RPBE gives rhombohedral Al₂GaInO₆ (space group R3, rhombohedral) a mh* (harmonic average over directions) of 1.838 m_0.